Computed values

According to HSE06@PBE, the (0001) surface of SnO2 (space group P3221) (8.4 Å film) has a theoretical lowest direct band-gap energy E_dir of 3.538 eV. Experiment gives bulk SnO2 (rutile, P42/mnm) a band gap of 3.7 eV. At the DFT (PBEsol) level, the (110) surface of NiO (space group Fm-3m) (5.8 Å film) (remark: not the ground state; doubtful) shows a spin polarization ratio near the Fermi energy of -72.41 % and a largest on-site spin moment of 1.095 μ_B. At the DFT (PBE) level, Cs2PdHgI5Cl (space group Fmm2) shows a mean nearest-neighbor distance dNN(I) of 2.667 angstrom. According to SevenNet-0 (machine-learned potential), the (001) surface of PdSe2 (space group Pa-3) (12.5 Å film) has a γ_surf of 0.0 J m-2. According to DFT (r2SCAN), a (110)-oriented B1 strontium monoselenide surface (6.6 Å thick layer) has an ionisation energy of 3.9 eV. According to HSE06+D3(BJ), the (0001) facet of In2S3 (diindium trisulfide) (space group R-3c) (8.8 Å thick layer) has an ionisation energy of 7.5 eV. According to DFT (PBEsol), SnSi2S5O (space group P1) (remark: doubtful) has an electron band mass of 0.61 mₑ. According to AM05, a neutral vacant Si site (site 2 of 3) in TaSiC2 (space group P3m1) (36-atom cell, μi = μi(pure element)) (remark: doubtful: it includes the strain energy of another functional's geometry) has an E_f of 6.2 eV. At the DFT (PBE) level, a (111)-oriented alpha-elemental tin surface (11.5-Å-thick slab passivated with hydrogen) shows a work function of 4.6 eV. At the optB88-vdW level, a (11-20)-oriented AlHfN2F surface (space group P-6m2) (8.3 Å thick layer) shows a theoretical bandgap of 0.4 eV. According to AM05, In2Ga2AsN3 (space group Pm) has a near-Fermi-level density of states (DOS, window half-width ≈ 0.4 eV) of 0.117 states/eV per atom. According to DFT (PBE), Ga replacing Ge in ordered PdGe0.5Si0.5 (space group Pmn2_1) (25% Ga-doped) has a length of lattice vector a of 3.431 angstrom, a unit cell dimension b of 5.819 angstrom, a lattice constant c of 6.303 angstrom, a mean dopant–neighbour distance over the 8 closest atoms of 2.683 angstrom and a relative change in volume per atom of -0.512 %. According to PBE+rVV10L, a free-standing 2D crystal of ordered GaSe0.5S0.5 (space group R3m) (1L) (remark: doubtful) has a CBM depth below vacuum of 4.0 eV. According to DFT (LDA), a (0001)-oriented corundum-type dirhodium trioxide surface (6.9 Å thick layer) (remark: doubtful: it includes the strain energy of another functional's geometry) has a γ_surf of 1.8 J m-2. According to HSEsol, a (0001)-oriented ScInO3 surface (space group R-3) (14.3 Å thick layer) has a CBM depth below vacuum of 2.8 eV. At the LAK level, CoNi3Ge2Si2 (space group Pm) shows a near-Fermi-level density of states (DOS, window half-width ≈ 0.4 eV) of 0.312 states/eV per atom. At the DFT (PBEsol) level, Ag4TiS4 (space group I-42m) shows a Debye temperature ΘD from the average sound velocity of 195.1 K. At the DFT (PBEsol) level, a (0001)-oriented Mg2Pt3O8 surface (space group R-3m) (4.8 Å thick layer) shows an avg. NN distance rNN of 1.942 angstrom, a distance between the top and bottom atomic planes of the slab of 2.965 angstrom and a shortest interatomic distance of 1.900 angstrom. According to DFT (LDA), Fe2Co3Pt3 (space group P-4m2) has a near-Fermi-level density of states (DOS, window half-width ≈ 0.4 eV) of 1.117 states/eV per atom, a spin polarization ratio near the Fermi energy of -24.51 % and a largest on-site spin moment of 2.836 μ_B. At the DFT (r2SCAN) level, Ge replacing As in lautite (CuAsS) (1 of 8 replaced) shows a near-Fermi-level density of states (DOS, window half-width ≈ 0.4 eV) of 0.186 states/eV per atom. At the PET-OMat-S+D3(BJ) (machine-learned potential) level, MgZnSi2As4 (space group I-4) shows an atomic volume of 22 Å³/atom. According to MEAM (force field), a (110)-oriented CoCu2 surface (space group Fm-3m) (3.9 Å thick layer) has a γ_surf of 0.8 J m-2. According to DFT (r2SCAN), a free-standing 2D crystal of Mg2Fe2Cl2I5Br (remark: doubtful) has a CBM depth below vacuum of 5.0 eV. According to rev-vdW-DF2, TiSnS2Se2 (space group Cm) has a formation energy from the elements of -0.8 eV atom⁻¹.